DFT results

When Sr2MgWN4 in Pmmn is calculated with r2SCAN shifted to the HSE06 gap, the RI at 589 nm (along a) is 2.34, the refractive index at 589 nm for light polarized along b is 2.40 and the nc(589 nm) is 2.35.

When GeSi in Pmma, no. 51 is calculated with r2SCAN shifted to the HSE06 gap, the RI at 589 nm (along a) is 4.26, the refractive index at 589 nm for light polarized along b is 4.10 and the nc(589 nm) is 4.14.

We ran r2SCAN+U shifted to the HSE06 gap on Gd2W2O7 in I41/a, no. 88 and found that its ordinary refractive index at 589 nm is 2.12 and its nc(589 nm) is 2.02.

When K2BaTa2O7 in I4/mmm, no. 139 is calculated with r2SCAN shifted to the HSE06 gap, the ordinary refractive index at 589 nm is 1.99 and the nc(589 nm) is 2.04.

When PbMg(SO4)2 in C2/m, no. 12 is calculated with r2SCAN shifted to the HSE06 gap, the refractive index at 589 nm for light polarized at 6° to a is 1.71, the refractive index at 589 nm for light polarized along b is 1.71 and the refractive index at 589 nm nearly normal to the ab plane is 1.74.

When Pb3Cu3(PO4)4 in C2/c, no. 15 is calculated with r2SCAN shifted to the HSE06 gap, the RI at 589 nm (45° from the c axis) is 1.81, the refractive index at 589 nm for light polarized along b is 1.85 and the refractive index at 589 nm for light polarized at 19° to a is 1.89.

We ran r2SCAN+rVV10 shifted to the HSE06 gap on C18H16FN in P-1, no. 2 and found that its refractive index at 589 nm for light polarized at 30° to a is 1.66, its n(589 nm) at 36° from the b axis is 1.83 and its RI at 589 nm (33° from the c axis) is 1.99.

When Sr7Pd4O15 in Pc, no. 7 is calculated with r2SCAN shifted to the HSE06 gap, the n (λ = 589 nm, E nearly ⊥ bc) is 2.41, the refractive index at 589 nm for light polarized along b is 2.47 and the RI at 589 nm (5° from the c axis) is 2.60.

When TlPuSe2 in P63/mmc, no. 194 is calculated with r2SCAN+rVV10 shifted to the HSE06 gap, the ordinary refractive index at 589 nm is 2.86 and the nc(589 nm) is 2.65.

When Li2MnBr6 in R-3 is calculated with r2SCAN+U+rVV10 shifted to the HSE06 gap, the ordinary refractive index at 589 nm is 1.91 and the nc(589 nm) is 2.06.

We ran r2SCAN+U shifted to the HSE06 gap on MnAl2Sb2(PO4)6 in P21/c, no. 14 and found that its refractive index at 589 nm for light polarized along b is 1.64, its RI at 589 nm (40° from the c axis) is 1.64 and its refractive index at 589 nm for light polarized at 39° to a is 1.65.

We ran r2SCAN+rVV10 shifted to the HSE06 gap on C10H17NO5S in C2, no. 5 and found that its refractive index at 589 nm for light polarized along b is 1.61, its RI at 589 nm (7° from the c axis) is 1.69 and its n (λ = 589 nm, E nearly ⊥ bc) is 1.75.